Compound  Space group  System  Theory  Remark  Result
HZO  Pc  oxygen–zirconium divacancy, polar orthorhombic phase, Hf and Zr in alternate (001) planes, charge -3, spin 1/2, on the O site with 1 Hf and 2 Zr at a mean 2.11 Å, about C1 symmetry, nucleus: Hf with 6 O at 2.02 to 2.22 Å, 3.53 Å from the atom with the most spin  PBEsol on HSE06 geometries  -  ∫(ρ↑ − ρ↓) dV over the atom's Voronoi cell 0.271 electrons
reaction SiH4* + Br* → SiH3* + HBr* on Si-terminated ZrSi2(021) (axes c < a < b)  -  -  rev-vdW-DF2  a lower path, on which other bonds change too, may exist  length of the breaking Si-H bond in the transition state 1.94 angstrom; transition-state H–Br distance for the bond being formed 1.64 angstrom; ν_imag of the transition state (magnitude, slab frozen) 426 cm⁻¹; Bader charge on the adsorbate in the transition state (net) -0.25 e; ZPE correction to the forward barrier -0.13 eV
cubic rocksalt (B1) Al0.67Sc0.33N with 16.7% lanthanum substitution on the cation sublattice  -  zero stress, one Al24Sc16La8N48 special quasirandom structure (SQS)  r2SCAN+rVV10  -  average AIM (Bader) charge of Al 2.48 e; average AIM (Bader) charge of Sc 1.89 e; average AIM (Bader) charge of La 1.79 e; average AIM (Bader) charge of N -2.17 e
gaseous NiOF  -  name: fluorooxonickel  ωB97M-V//ωB97X-D3(BJ)  not checked against measurements; unsure, as CCSD(T) disagrees; the double hybrid and the other functionals disagree; a ground state's spin is unsure  adiabatic ionization energy (AIE) 11.46 eV
one Sb atom on free-standing monolayer 1H-NbS2 with one S vacancy in the upper face  -  at the transition state for passing through  rev-vdW-DF2  -  height above the mid-plane of the sheet 0.65 angstrom; Bader charge on the Sb atom 0.00 e; Hirshfeld moment on Sb 0.00 Bohr magnetons; net spin magnetization 0 Bohr magnetons; r_min(Sb–S) 2.47 angstrom; r_min(Sb–Nb) 2.66 angstrom
one Ni atom on a free-standing 1H-WSe2 monolayer with a top-bottom Se vacancy pair at the closest possible separation  -  -  HSE06+rVV10 on r2SCAN+rVV10 geometries  not checked against measurements  out-of-plane migration barrier through the layer from the landing site 2.23 eV
fluorine incorporated in place of oxygen in an amorphous oxide of In, Ga and Zn in the atomic ratio 1:3:6  -  O site, original bond lengths 1.84 Å (Ga) and 1.99, 2.01, 2.07 Å (Zn)  DFT (r2SCAN)  a learned potential made the glass; not checked against measurements; one site in one model; in a larger cell the conduction band may take its electrons  E_CBM - E(-/+) -0.71 eV
single Zn adatom on suspended graphene with a tetravacancy made by removing one C atom and its three neighbours, each of its 6 edge atoms terminated by one H  -  initial adsorption site, periodic layer of 74 atoms per supercell  r2SCAN+rVV10  -  adatom-side work function 4.29 eV
O vacancy near the amorphous Al2O3/amorphous In3GaZn2O8 interface  -  site in the amorphous In3GaZn2O8 film, 6.8 Å off interface 1, bonds to 1 gallium, 1 indium and 2 zinc  TASK  one site in one model; a metastable level in HSE06; the glass itself may hold the carrier; includes a wider rearrangement of the stack; not converged with the cell's size; an unsure charge correction; a lower structure may be missing; the same calculation in HSE06 missed its lab check  Fermi level above the amorphous In3GaZn2O8 VBM at which charge states +2 and +1 have equal formation energy 1.22 eV
gaseous methanesulfonic acid (MeSO3H)  -  O atom (bonded to H and S), free molecule  r2SCAN on r2SCAN+rVV10 geometries  -  Bader atomic charge q(O) in the electronic ground state -1.25 e; net Bader charge of the core-ionized oxygen atom, core-hole charge included -0.75 e
single Zn atom on bicrystalline freestanding monolayer h-BN, 21.8° tilt boundary, 5-7 ring structure with B-B bonds  -  adatom arriving from the upper side, at its relaxed position  r2SCAN+rVV10  -  Bader charge on the Zn atom 0.07 e; Hirshfeld moment on Zn 0.00 Bohr magnetons; net spin magnetization 0 Bohr magnetons; r_min(Zn–B) 2.78 angstrom
Mo(111) with adsorbed Al(CH3)I2  -  -  rev-vdW-DF2  this method missed its lab check  adsorbate binding energy (negative = attractive) -4.04 eV; formation energy w.r.t. Al(s) + CH4(g) + HI(g) + H2(g) -5.33 eV
4-layer stack of H-MoTe2 in AbA BcB CaC AbA stacking  -  stacking written from the bottom layer up, anion sites capitalized  rev-vdW-DF2 with spin-orbit coupling  not checked against measurements  valence band maximum at the K point with respect to the top-surface vacuum level -4.956 eV; layer 1 character of the valence-band maximum (bottom layer = 1) 0.00 %; layer 2 character of the valence-band maximum (bottom layer = 1) 0.00 %; layer 3 character of the valence-band maximum (bottom layer = 1) 2 %; layer 4 character of the valence-band maximum (bottom layer = 1) 98 %; E_CBM(0.60 Γ→K) − E_vac (top side) -4.229 eV
fluorinated (-111)-oriented slab of monoclinic HfO2 with 18.3 × 10¹⁴ fluorine atoms per cm²  -  ligand transfer F* + SOCl2 → Cl* + SOFCl, which hands Cl to a top Hf atom (originally bonded to 5 F and 3 O), cell area 1.31 nm²  RPBE//r2SCAN+rVV10  r2SCAN+rVV10 missed its lab check on barriers; a higher saddle may lie on the way; other bonds change too; the barrier may be largely the molecule's release from another site; the starting site has a lower form; the surface is metastable, as it has a lower form  activation barrier relative to the adsorbed state 0.51 eV; transition state energy with respect to the separated reactants 0.95 eV; reverse activation barrier relative to the adsorbed products 0.09 eV; maximum energy climb along the path through desorption, from any state to a later one 0.95 eV
wurtzite AlN with Zn on 6.25% of the cation sites and Mo on 2.08% of the cation sites  -  stress-free, one quasi-random Al44Zn3MoN48 cell, single domain  DFT (PBEsol)  not checked against measurements  piezoelectric modulus e33 1.64 C m⁻²; piezoelectric modulus e31 -0.64 C m⁻²; piezoelectric modulus e15 -0.32 C m⁻²; effective piezoelectric stress coefficient e31,f of a clamped film -1.19 C m⁻²
a 6-atom Mn cluster on Ru(0001)  -  lowest heaped or upright form  r2SCAN+rVV10  the program warned about an electronic state  shortest intracluster Mn–Mn distance 2.49 angstrom; closest contact with a surface Ru atom 2.51 angstrom; total Bader charge of the cluster 2.06 e; Hirshfeld net spin population N↑ − N↓ of the cluster 9.4 Bohr magnetons; cluster/support interaction energy with the isolated cluster kept at its adsorbed geometry (positive for attraction) 14.29 eV
the gas-phase dissociation SiCl(OSiH3) → Si(OSiH3) + Cl  -  -  r2SCAN-D4//ωB97X-D3(BJ)  not checked against measurements  bond cleavage energy at 0 K 4.64 eV
one I-for-Al substitution 5.7 Å deep in NiAl(100) with Al termination  -  -  BEEF-vdW on rescaled rev-vdW-DF2 geometries  the same calculation in rev-vdW-DF2 missed its lab check on pure metals; the clean slab may be magnetic  substitution energy ΔE_sub (I source: HI gas minus 0.5 H2, Al sink: solid Al) 4.81 eV
tetragonal (P42/nmc) ZrO2:Er with Er at a cation-site fraction of 6.25% and compensating V_O at an O-site fraction of 1.56%  -  zero stress, one Zr30Er2O63 special quasirandom structure (SQS)  HSE06 on r2SCAN+rVV10 geometries  not checked against measurements; 4f levels left out  calculated band gap (counting any defect levels) 5.63 eV
surface-bound N(CH3)3 on the (111) facet of platinum  -  A = 1.29 nm²  rev-vdW-DF2  -  work function Φ at 3.1 nm⁻² 3.29 eV; layer-averaged Bader charge of the adsorbates at a surface density of 3.1 nm⁻² 0.13 e
gas-phase reaction SeH(NHtBu) → SeH + NHtBu  -  -  PBE0-D3(BJ)  not checked against measurements  BDE at 298 K 218.5 kJ mol⁻¹; reaction entropy at 298 K and 1 bar 160 J/(mol K)
Br atom loss from gaseous TeO2Br2 to form TeO2Br  -  -  PBE0-D3(BJ)//ωB97X-D3(BJ)  not checked against measurements  bond cleavage energy at 0 K 1.69 eV
Cl-terminated Si(001)-2×1 (except at the reaction site)  -  reaction GeH3Cl(g) → GeH3* + Cl* (dissociative adsorption) at the two atoms of one dimer (bare Si and bare Si), simulation cell of area 2.36 nm²  rev-vdW-DF2//r2SCAN+rVV10  r2SCAN+rVV10 missed its lab check on barriers  energy barrier relative to the adsorbed reactants 0.15 eV; TS energy relative to isolated reactants -0.74 eV; E_a,rev 1.88 eV
amorphous MoO3 with 4.1 × 10¹⁴ OH/cm² (model of Mo native oxide)  -  reaction C3H9OSi* + H2O → C3H10OSi + OH* at a full inhibitor layer of (dimethylamino)trimethylsilane (bound by SiMe3(NMe2) + H* → SiC3H9* + C2H7N; 2.7 per nm²), 1.46 nm² surface unit cell, gas-phase pressure of 10 Pa  transition-state theory on r2SCAN+rVV10  this method missed its lab check on layers' densities and losses; one patch of a glass that a learned potential made  −k_B d ln k_des/d(1/T) of the gaseous product at 250 °C 0.69 eV; log₁₀ of the Arrhenius prefactor for desorption of the gaseous reaction product, in s⁻¹, at 250 °C 18.8; decadic logarithm of the rate constant for release of the gaseous product from the surface in s⁻¹ at 250 °C 12.1
Si/Ti-terminated Ti5Si3(0001) with adsorbed NH3  -  -  rev-vdW-DF2  the program warned about an electronic state  closest N(ads)–Ti(surf) contact 2.24 angstrom; length of the N–H bond in the adsorbed state 1.02 angstrom
the aqueous reaction Cl2 + Ga(OH)2(AsH2)(H2O) → AsH2Cl + GaCl(OH)2(H2O)  -  undissociated molecules at 1 mol/L in pure water, no explicit solvent  ωB97M-V/SMD//B3LYP-D4  checked against only a few measurements  Gibbs free energy change for the reaction at 25 °C -279.2 kJ mol⁻¹; E_el(products) − E_el(reactants) -280.5 kJ mol⁻¹
amorphous SiO2 with 4.1 OH per nm²  -  reaction O-[C5H13O2Si]* + MoO2Cl2 → O-MoOCl2(O[C5H13O2Si])* at a full inhibitor layer of trimethoxy(propyl)silane (bound by Si(nPr)(OMe)3 + H* → SiC5H13O2* + CH4O; 2.8 per nm²), less one molecule per cell,, 1.45 nm² cell  ωB97M-V//r2SCAN+rVV10  not checked against measurements; one patch of a glass that a learned potential made; the slab has a lower form  reaction energy from the separated reactants to the adsorbed products -0.16 eV
amorphous InGaZnO_x (In/Ga/Zn molar ratio 1/3/2)  -  O atom (bonded to 2 Ga and 1 Zn; to 2 Ga without the defect; 3.32 Å from the defect) at an O vacancy (charge 0; the missing O was bonded to 1 In, 1 Ga and 1 Zn; nearest metals Zn at 1.5 Å, Ga at 1.6 Å, In at 2.5 Å, Ga at 3.1 Å and Ga at 3.1 Å)  DFT (r2SCAN)  such values missed their lab check; a learned potential made the glass  ¹⁷O quadrupole coupling constant (C_Q) 4.94 MHz; EFG tensor asymmetry 0.65
hexagonal lanthana  -  La-site Zn, total magnetization (μB): 3 for q = +2, 2 for q = +1  DD-r2SCAN  the same atoms are lower as another defect; the spin is unsure; the host also self-traps holes; such values missed their lab check  vertical photoionisation energy for hole release from charge state +2 2.22 eV
V_Ru at the Si-terminated (210) surface of CsCl-type RuSi  -  bulk-truncated surface, most stable termination  PBEsol + transition-state theory with r2SCAN vibrations  the same calculation in r2SCAN missed its lab check on pure metals' adatoms; this ideal face wouldn't be stable in equilibrium  decimal logarithm of the defect diffusivity in cm²/s for surface migration along [001] at 300 °C -11.8
the gas-phase ion-pair formation e⁻ + SnF4(py) → SnF3(py)⁺ + F⁻ + e⁻  -  py: pyridine  ωB97M-V//ωB97X-D3(BJ)  not checked against measurements  thermochemical onset at 0 K 8.48 eV
graphite (0001) substrate  -  one impact of a neutral 56 eV Ar atom, incident along the normal, on a line that passes 0.70 Å from C at the top and 0.72 Å from C at the top, slab at 0 K, at the moment of the greatest force on the projectile  r2SCAN+rVV10 on r2SCAN geometries  not checked against measurements; one trajectory, not a mean  potential energy referenced to the undisturbed surface and a distant projectile 24.47 eV